Calculated properties

At the HISS level, the (110) surface of tetragonal Fe-Pt-Pd compound Fe₂PtPd (P4/mmm, tetragonal) (3.8 Å thick film) (remark: doubtful: the run may have ended in a false, metastable or unconverged electronic or spin state) shows a net magnetic moment of 1.9 μB per atom.

At the PBEsol+SOC level, the (100) surface of tetragonal lanthanum iron silicide LaFeSi₃ (I4mm, tetragonal) (4.1 Å thick film) shows a net magnetic moment of 0.4 μB per atom.